According to r2SCAN meta-GGA, Pt₄Cu₃Zn (No. 139) has a density of states at the Fermi level of 0.38 per eV per atom.
According to r2SCAN meta-GGA, Hf₂BiP (No. 160) has a reflectance (λ = 450 nm) of 48 %, a reflectance (λ = 550 nm) of 52 %, a reflectance (λ = 633 nm) of 51 % and a reflectance (λ = 650 nm) of 51 %.
According to r2SCAN+rVV10 shifted to the HSE06 gap, Na3Tb2YTe6 (C2/m) has a RI (λ = 589 nm, ⊥ ab plane) of 2.74, a refractive index n_b at 589 nm of 3.04 and an a-axis refractive index at 589 nm of 3.04.
At the r2SCAN meta-GGA level, AgAsSe2 (R-3m) shows a principal component of the electric field gradient at the silver site of -1.01 ×10²¹ V/m², an EFG asymmetry (Ag) of 0.00, a principal component of the electric field gradient at the arsenic site of -0.158 ×10²¹ V/m², an EFG asymmetry (As) of 0.00, a magnitude of the As quadrupole coupling constant of 1.19 MHz and a highest ν_NQR(As) of 0.595 MHz.
According to r2SCAN meta-GGA, AgGa₂VO₆ (No. 15) has a V 3d orbital occupancy per atom of 2.9, an occupied V 3d band centre relative to the VBM of -4.23 eV, an O 2p orbital occupancy per atom of 4.9 and an occupied O 2p band centre relative to the VBM of -3.04 eV.
At the r2SCAN meta-GGA level, Gd₄TiO₄Te₄ (No. 12) shows a magnetization M of 0.00 μB per atom.
According to r2SCAN meta-GGA, the 121Sb Mössbauer spectrum of BaPt₂SnSb (No. 11) has a Sb Mössbauer isomer shift with respect to InSb of 0.89 mm/s, a Mössbauer quadrupole coupling of antimony of -2.35 mm/s, a principal component of the electric field gradient at the antimony site of 5.35 ×10²¹ V/m² and an EFG asymmetry (Sb) of 0.11.
According to r2SCAN+rVV10, La₃AgGeSe₇ (No. 173) has a mean atomic volume of 25.9 A^3/atom.
At the r2SCAN+rVV10 shifted to the HSE06 gap level, C₈H₁₂O₄ (No. 2) shows a direct absorption edge (α = 1 μm⁻¹) of 5.23 eV, a calculated absorption edge offset above E_g of 0.23 eV, a direct absorption edge (α = 10 μm⁻¹) of 6.30 eV, an α_dir(589 nm) of 0.00 per μm and an ideal solar conversion efficiency of a 0.5 micron thick PV cell without phonon-assisted absorption of 0.0 %.
At the r2SCAN meta-GGA level, La₂AuIn (No. 225) shows a calculated band gap E_g of 0.00 eV.
At the r2SCAN meta-GGA level, YPtZn2Ga (Imm2) shows a worst-axis resistivity scaling figure of merit ρ_0 × λ of 13.5 ×10⁻¹⁶ Ω m².
At the r2SCAN meta-GGA level, Fe2CoPdPt4 (P4mm) shows a magnitude of m_s(Fe) with SOC of 3.28 Bohr magnetons, a magnitude of m_s(Co) with SOC of 2.21 Bohr magnetons, a magnitude of m_s(Pd) with SOC of 0.17 Bohr magnetons, a magnitude of m_s(Pt) with SOC of 0.36 Bohr magnetons and a total spin mag. moment incl. SO coupling of 9.96 μB per formula unit.